First-principles data

Within DFT (r2SCAN), BaMo2O6 (space group Cmce) is found to have an E_form of -2.48 eV per atom.